Task: estimate the ωB97M-V//ωB97X-D3(BJ) result for gaseous RhCl2Br (name: bromodichlororhodium) (remark: a ground state's spin is unsure).
Answer: change in the cation's energy on relaxing from the neutral's geometry -0.08 eV and change in the anion's energy on relaxing from the neutral's geometry -1.05 eV

Task: estimate the ωB97M-V//ωB97X-D3(BJ) result for gaseous InMe(NiPr2) (name: (diisopropylamido)(methyl)indium).
Answer: change in the cation's energy on relaxing from the neutral's geometry -1.31 eV and change in the anion's energy on relaxing from the neutral's geometry -0.53 eV

Q: What does ωB97M-V//ωB97X-D3(BJ) give for gaseous GeMe(OMe)2 (name: dimethoxo(methyl)germanium)?
A: The change in the cation's energy on relaxing from the neutral's geometry is -1.32 eV and the change in the anion's energy on relaxing from the neutral's geometry is -0.78 eV.

Task: estimate the ωB97M-V//ωB97X-D3(BJ) result for gaseous BCl2(NHtBu) (name: (tert-butylamino)dichloroborane).
Answer: change in the cation's energy on relaxing from the neutral's geometry -0.41 eV

Q: What does ωB97M-V//ωB97X-D3(BJ) give for gaseous SiFBrI (name: bromofluoroiodosilyl radical)?
A: The change in the cation's energy on relaxing from the neutral's geometry is -1.13 eV and the change in the anion's energy on relaxing from the neutral's geometry is -0.97 eV.

Task: estimate the ωB97M-V//ωB97X-D3(BJ) result for gaseous SiH(NEt2) (name: (diethylamido)hydridosilicon).
Answer: change in the cation's energy on relaxing from the neutral's geometry -0.46 eV

Task: estimate the ωB97M-V//ωB97X-D3(BJ) result for gaseous SeOBr (name: bromooxoselenium).
Answer: change in the cation's energy on relaxing from the neutral's geometry -0.17 eV

Task: estimate the ωB97M-V//ωB97X-D3(BJ) result for gaseous MoCl3(OtBu) (name: (tert-butoxo)trichloromolybdenum).
Answer: change in the cation's energy on relaxing from the neutral's geometry -0.46 eV and change in the anion's energy on relaxing from the neutral's geometry -0.94 eV

Task: estimate the ωB97M-V//ωB97X-D3(BJ) result for gaseous GaCl2(dmp) (name: dichloro(3-dimethylaminopropyl)gallium).
Answer: change in the cation's energy on relaxing from the neutral's geometry -0.96 eV

Task: estimate the ωB97M-V//ωB97X-D3(BJ) result for gaseous InEt (name: ethylindium).
Answer: change in the cation's energy on relaxing from the neutral's geometry -0.27 eV

Task: estimate the ωB97M-V//ωB97X-D3(BJ) result for gaseous SbMe2(SMe) (name: (methanethiolato)dimethylantimony).
Answer: change in the cation's energy on relaxing from the neutral's geometry -0.52 eV

Q: What does ωB97M-V//ωB97X-D3(BJ) give for gaseous TaCl2(NMe2) (name: dichloro(dimethylamido)tantalum) (remark: a ground state's spin is unsure; spin-contaminated)?
A: The change in the cation's energy on relaxing from the neutral's geometry is -0.11 eV and the change in the anion's energy on relaxing from the neutral's geometry is -0.38 eV.